Calculated properties

pristine cobalt (0001) substrate, surface Co atom (bonded to H and 9 Co; level with the adsorbate-free surface's top heavy atom; one of 3 alike) beside the adsorbed product of the step aniline → NHPh* + H* (aniline dissociates at a bond to H), coverage 1.19 per nm²
functional: r2SCAN ΔSCF on r2SCAN+rVV10 geometries
remark: its lab check passed, but had no case like this; its calibration, in a metal, may not carry over; the product may have lower forms; about the mean of a spin-split line
Co 2p3/2 XPS peak position on a Fermi-referenced binding-energy scale calibrated with one measured line: 778.35 eV

bare CoSi2(111), ending in a Si-Co-Si trilayer, surface Co atom (bonded to 7 Si, and to Si of the adsorbate; 0.5 Å below the adsorbate-free surface's top heavy atom) beside intact adsorbed SiF2, coverage 0.91 per nm²
functional: RPBE ΔSCF on r2SCAN+rVV10 geometries
remark: its lab check passed, but had no case like this; its calibration, in a metal, may not carry over
Co 2p3/2 XPS peak position on a Fermi-referenced binding-energy scale calibrated with one measured line: 778.62 eV

(111) surface of iridium with 25% of its fcc hollows occupied by oxygen in a 2×2 superstructure, Co atom (in C10H10Co2O4; bonded to 3 C and Co, and to 4 Ir of the surface) of reacted dicobalt hexacarbonyl tert-butylacetylene (split into C10H10Co2O4 (on Ir), CO (on Ir and O) and CO2 (with O from the slab, with no bond to the surface)), coverage 0.98 per nm²
functional: RPBE ΔSCF on r2SCAN+rVV10 geometries
remark: its lab check passed, but had no case like this; its calibration, in a metal, may not carry over; other products may be lower; less sure for a transition metal in a compound
Co 2p3/2 XPS peak position on a Fermi-referenced binding-energy scale calibrated with one measured line: 778.93 eV

gaseous tris(acetylacetonato)cobalt (Co(acac)3), Co atom (bonded to 6 O), isolated molecule
functional: RPBE ΔSCF on r2SCAN+rVV10 geometries
remark: its calibration, in a metal, may not carry over; functionals disagree widely; less sure for a transition metal in a compound
cobalt 2p3/2 ionisation energy referred to the vacuum level and calibrated against one measured line: 786.07 eV